First-principles data

According to rev-vdW-DF2, an adlayer of atomic Cl on Al/Cu-terminated θ-CuAl2(101) (1.41 nm² cell) (remark: not checked against measurements; the surface itself rearranges; at best metastable in rev-vdW-DF2; lies above a mixture of thinner and denser layers in rev-vdW-DF2; may be far too high, as forms that rebuild the surface were set aside) has an average formation energy per adsorbate at a coverage of 10.7 nm⁻², relative to gas-phase Cl$_2$ of -1.96 eV.
According to r2SCAN+rVV10//rev-vdW-DF2, AlCl3 adsorbed on Al-terminated RuAl(100) precovered with 5.6 Cl per nm² (periodic surface cell of 1.07 square nanometres) (remark: the same calculation in rev-vdW-DF2 missed its lab check on clean surfaces; the search may have missed a lower arrangement of the layer) has a surface binding energy of the adsorbate, E$_b$ (negative if bound) of -2.27 eV and an E$_{ads}$ − E$_{ads}$(clean surface), positive if weaker of 0.39 eV.
At the r2SCAN+rVV10 with HSE06 band edges level, a ruthenium-for-magnesium substitution in magnesium cadmium telluride Mg$_3$CdTe$_4$ [P$\bar{4}$3m] (ordered phase of the alloy, optimal growth conditions for incorporation, chemical potentials of 0 eV (Ru) and -1.44 eV (Mg) relative to their elemental references) (remark: an unsure finite-size correction; not checked against measurements) shows a formation energy at the VBM for charge state +3 of 1.80 eV.
According to DFT (r2SCAN), diffusion of the pair of substitutional P and a vacancy on Al sites along the Σ5 (310)[001] symmetric tilt grain boundary in CsCl-type IrAl (remark: not checked against measurements) has a barrier height for diffusive migration along [001] of 1.54 eV.
According to LC-ωPBE-D3(BJ)/SMD//B3LYP-D4, the aqueous-phase reaction in which the HO$_2$⁻ anion oxidizes the Si-H bond of a Si(SiH$_3$)$_3$-H cluster used to model silicon (with 1 more explicit water and 1 M etchant, oxidation over multiple steps) (remark: this method missed its lab check; with so few waters the barrier may be far off) has a Gibbs energy of activation at 25 °C taken as the largest increase from the reactants or any preceding minimum of 112.8 kJ mol⁻¹ and a log10 of the per-bond transition state theory rate in s⁻¹ at 25 °C in 1 M etchant of -7.0.
At the HISS level, a Ga dangling bond with three N back-bonds and added NH$_2$ near the SiO$_2$ interface on the polar faces of Al$_{0.25}$Ga$_{0.75}$N (0.6 Å deep in Al$_{0.25}$Ga$_{0.75}$N, measured from interface 1, its cation face (0001) adjoining SiO$_2$) (remark: one site in one model; the site was built around H, so may be tight; a lower structure may be missing; its depth differs with its charge; not checked against measurements) shows an E$_{bind}$ (>0 = bound) relative to free NH$_2$•, charge +1 before and after of 1.23 eV.
According to hybrid DFT (HSE06), Na on Ba's site in rhombohedral BaTiO3 [R3m] (with the pure elements as reservoirs) (remark: not checked against measurements) has a defect formation energy with E$_F$ halfway between the VBM and CBM of 3.61 eV, a most stable charge state with the Fermi level at midgap of -1 e, a formation energy at the VBM for charge state +3 of 2.48 eV, a formation energy at the VBM for charge state +2 of 3.19 eV, a formation energy at the VBM for charge state +1 of 4.00 eV and a formation energy at the VBM for charge state -1 of 5.69 eV.
At the ωB97M-V//ωB97X-D3(BJ) level, Mo(CH$_2$CHCH$_2$)$_4$ + Si$_2$H$_6$ → MoH(CH$_2$CHCH$_2$)$_3$ + CH$_2$CHCH$_2$SiH$_2$SiH$_3$ (gas-phase ligand exchange) shows a quantum tunnelling correction factor at 100 °C from the Eckart model for the highest transition state of 1, a quantum tunnelling correction factor at 200 °C from the Eckart model for the highest transition state of 1, a quantum tunnelling correction factor at 300 °C from the Eckart model for the highest transition state of 1 and a quantum tunnelling correction factor at 400 °C from the Eckart model for the highest transition state of 1.
According to HSE06 ΔSCF on r2SCAN+rVV10 geometries, a C atom (in C2H5; bonded to 3 H and C) of the adsorbed product of the step ZnEt* → Zn* + Et* (earlier: ZnEt2 dissociates at its bond to Et) on bare m-ZrO$_2$($\bar{1}$11) surface (adsorbate coverage of 0.75 per nm²) (remark: not checked against measurements; the product may have lower forms) has a C 1s XPS binding-energy shift relative to C bonded to 3 H and C in gaseous diethylzinc (DEZ) of -0.99 eV.
At the r2SCAN on HSE06 geometries level, a titanium-for-lanthanum substitution in hexagonal La$_2$O$_3$ (charge 0, spin 1/2, about Cs symmetry, nucleus: O with 5 La at 2.45 to 2.80 Å, 3.35 Å from the atom with the most spin) (remark: in a test radical the isotropic part was over 25% off the all-electron value) shows a ¹⁷O isotropic hyperfine coupling constant of -1.70 MHz and a ¹⁷O dipolar hyperfine coupling T (A∥ = a$_{iso}$ + 2T) of -0.25 MHz.
According to RPBE//r2SCAN+rVV10, the reaction O-H* + (O)2Zr(NEtMe)2* → (O)3Zr(NEtMe)* + HNEtMe (later ligand exchange; following O-H* + Zr(NEtMe)4 → O-Zr(NEtMe)3* + HNEtMe and then O-H* + O-Zr(NEtMe)3* → (O)2Zr(NEtMe)2* + HNEtMe; the grafted Zr is bonded to two O of the surface) on non-crystalline SiO$_2$ bearing 4.1 surface OH groups per nm² (cell area 1.45 nm²) (remark: not checked against measurements; one patch of a glass that a learned potential made) has a reaction energy to the separated products, at the best site found of -0.48 eV.
At the DFT (r2SCAN) level, an O atom (bonded to 4 In; to 3 In without the defect; 3.35 Å from the defect) at an O vacancy (charge +2; the missing O was bonded to 2 In and 1 Ga; nearest metals Ga at 2.0 Å, In at 2.3 Å, In at 2.5 Å, Ga at 2.7 Å and In at 3.0 Å) in a-In-Ga-O (cation ratio In:Ga = 2:1) (remark: not checked against measurements; a learned potential made the glass; without the cell's charged background, about 0.2 eV higher per unit of positive charge; with the core hole its sign may differ) shows an initial-state contribution to the O 1s binding energy shift from the average over O atoms in the defect-free film of 0.10 eV and a change in the atom's initial-state O 1s binding energy on introducing the defect of 0.50 eV.